Calculated properties

Crystal & Space group & System & Theory & Remark & Result \\
\hline
HfZrGe$_2$O$_8$ & C2 & indium replacing germanium (In$_{\mathrm{Ge}}$) (site 1 of 2), 1 of 4 replaced & PBE & - & total magnetization of the cell 1.001 μ_B; maximum spin magnetic moment on a single atom 0.068 μ_B \\
Y$_3$ScSi$_6$N$_8$O$_6$ & Cm & - & MACE-MPA-0 (machine-learned potential) & - & formation energy per atom -2.15 eV per atom \\
CaMn$_2$PAs & P3m1 & - & r²SCAN & doubtful: it relaxed to a cell whose proportions differ from the given one's by over 8% & DOS within ~0.4 eV of E$_F$ 0.312 states/eV per atom; spin polarisation in the vicinity of the Fermi level -22.41 %; maximum spin magnetic moment on a single atom 4.244 μ_B \\
MoSe$_2$ & P2$_1$/m & 2D form, 2 monolayers & MACE-MPA-0+D3(BJ) (machine-learned potential) & - & cleavage energy 0.51 J/m^2 \\
Ni$_3$S$_2$ & R32 & (0001) facet, 7.0 Å slab & r²SCAN & - & WF 5.35 eV \\
Ca$_2$Zn$_2$S$_3$Se & P3m1 & (11$\bar{2}$0) facet, 6.3 Å slab & PBE & - & average distance from each atom to its closest neighbor 2.457 Å; z$_{max}$ − z$_{min}$ of the slab's atomic positions 4.600 Å; shortest nearest-neighbor distance 2.267 Å \\
Mg2ZnO3 & Immm & neutral Zn vacancy, under +1.5% of biaxial strain in the (001) plane ({110} on the underlying cubic axes), 30-atom cell, from the pure elements & PBE+D3(BJ) & doubtful: it includes the strain energy of another functional's geometry & formation enthalpy 5.71 eV \\
InGaN2 & Cm & (010) surface, 8.4 Å film & vdW-DF2 & doubtful: it includes the strain energy of another functional's geometry & surface energy per unit area 1.37 J/m^2 \\
BiSbSe3 & Cc & - & HSE06@PBE & - & calculated E$_{gap}$ 0.70 eV \\
Pt$_3$CuAl$_4$ & R3 & - & PBEsol & - & DOS within ~0.4 eV of E$_F$ 0.214 states/eV per atom; Voigt–Reuss–Hill shear modulus 65.27 GPa; Hill Young's modulus E$_H$ 174.9 GPa; elastic constant C$_{11}$ 274.9 GPa; elastic constant C$_{12}$ 144.9 GPa; elastic constant C$_{13}$ 133.2 GPa \\
WMo$_3$S$_3$Se$_5$ & P3m1 & arsenic replacing sulfur (As$_{\mathrm{S}}$) (site 3 of 3), 1 of 9 replaced & vdW-DF-C09 & - & calculated E$_{gap}$ (HOMO-LUMO) 0.000 eV \\
PbBr$_2$ & Cmce & 2D form, 3 monolayers & LDA & - & ionization potential 7.06 eV \\